Simulation summary

Q: What does MACE-MPA-0 (machine-learned potential) give for an Al-on-Zn substitution (9-fold site) in Pt₂Zn₃Ge₂ in P6₃/mmc, no. 194 (on 1 of 18 sublattice sites)?
A: The ΔE_sub is -0.56 eV.

Q: What does rVV10 give for a Se-on-Hg substitution in HgO in P3₂21, no. 154 (on 1 of 12 sublattice sites)?
A: The ΔE_sub is 0.83 eV.

Q: What does r2SCAN give for a Si-on-Cd substitution in Sr2PbO4-type Cd₂SnO₄ (on 1 of 8 sublattice sites)?
A: The ΔE_sub is 0.29 eV.

Q: What does PBEsol give for a Bi-on-Al substitution in 2H Cu₃Al martensite (on 1 of 8 sublattice sites) (remark: doubtful: two programs disagree under PBEsol)?
A: The ΔE_sub is 2.16 eV.

Q: What does PBEsol give for Si substituting for P in chalcopyrite ZnSnP2 in I-42d (1 in 16)?
A: The ΔE_sub is 1.36 eV.

Task: estimate the r2SCAN+SOC result for In substituting for Ag in Mg3Ag2Ga9 in C2/m (1 in 4) (remark: doubtful: it includes the strain energy of another functional's geometry).
Answer: ΔE_sub 0.80 eV

Task: estimate the MACE-MPA-0 (machine-learned potential) result for Cs substituting for K in KGaH in C2/m (1 in 24).
Answer: ΔE_sub 0.23 eV

Q: What does SevenNet-0 (machine-learned potential) give for a Ge-on-In substitution (site 1 of 2) in Zr₅AgIn₄ in P4/mmm, no. 123 (on 1 of 16 sublattice sites)?
A: The ΔE_sub is -0.55 eV.

Task: estimate the HSE06 result for a Zn-on-In substitution (site 1 of 2) in In₂Al₅As₇ in R3m, no. 160 (on 1 of 6 sublattice sites) (remark: doubtful: it includes the strain energy of another functional's geometry).
Answer: ΔE_sub 0.64 eV

Q: What does r2SCAN give for a Ga-on-Ru substitution in NbRu₂Al in Fm-3m, no. 225 (on 1 of 16 sublattice sites)?
A: The ΔE_sub is 2.17 eV.

Q: What does AM05 give for a Ta-on-Ca substitution in orthorhombic perovskite CaZrO₃ (on 1 of 8 sublattice sites) (remark: doubtful: it includes the strain energy of another functional's geometry)?
A: The ΔE_sub is 5.74 eV.

Task: estimate the r2SCAN result for a La-on-Hf substitution in Hf₂TiGeO₈ in P2/m, no. 10 (on 1 of 4 sublattice sites) (remark: doubtful).
Answer: ΔE_sub 3.46 eV

Task: estimate the r2SCAN result for P substituting for Se (site 1 of 4) in TaMoS2Se2 in P3m1 (1 in 12) (remark: doubtful: it includes the strain energy of another functional's geometry).
Answer: ΔE_sub 1.39 eV

Task: estimate the HSE06 result for a Ca-on-La substitution in tetragonal LaVO₄ (on 1 of 6 sublattice sites).
Answer: ΔE_sub 5.43 eV

Task: estimate the PBEsol result for a Ca-on-Ba substitution in BaCN₂ in R-3c, no. 167 (on 1 of 12 sublattice sites).
Answer: ΔE_sub -0.05 eV

Q: What does r2SCAN+D3(BJ) give for a S-on-Cl substitution in Hg₃As₂Cl₂ in P-1, no. 2 (on 1 of 10 sublattice sites) (remark: doubtful)?
A: The ΔE_sub is 1.32 eV.

Task: estimate the LAK result for a Sc-on-Ti substitution in TiTaAl₄ in Cmcm, no. 63 (on 1 of 6 sublattice sites) (remark: doubtful: it includes the strain energy of another functional's geometry).
Answer: ΔE_sub 0.00 eV

Task: estimate the PBEsol result for an In-on-Al substitution in Rh₂PtAl in I-4m2, no. 119 (on 1 of 8 sublattice sites).
Answer: ΔE_sub 1.33 eV

Task: estimate the r2SCAN+D3(BJ) result for a Sr-on-Ba substitution (10-fold site) in Ba₃VO₅ in I4/mcm, no. 140 (on 1 of 12 sublattice sites).
Answer: ΔE_sub 0.42 eV

Task: estimate the SevenNet-0 (machine-learned potential) result for a Zr-on-Cu substitution in L12 PtCu₃ (on 1 of 24 sublattice sites).
Answer: ΔE_sub -1.49 eV

Q: What does PBEsol give for a Cu-on-Mn substitution (8-fold site) in La₃Mn₂Sb₃O₁₄ in R-3m, no. 166 (on 1 of 4 sublattice sites)?
A: The ΔE_sub is 1.46 eV.

Task: estimate the PBEsol result for a Ga-on-Al substitution (site 1 of 2) in In₅Al₂Sb₇ in Cm, no. 8 (on 1 of 6 sublattice sites).
Answer: ΔE_sub 0.04 eV

Task: estimate the r2SCAN result for a Sb-on-Se substitution in Hf₂TaS₄Se₂ in P-1, no. 2 (on 1 of 8 sublattice sites) (remark: doubtful: it includes the strain energy of another functional's geometry).
Answer: ΔE_sub 2.49 eV

Task: estimate the mBEEF result for a Zn-on-Al substitution (next to 2 As and 2 P) in Al₃PAs₂ in I-4m2, no. 119 (on 1 of 15 sublattice sites).
Answer: ΔE_sub 1.86 eV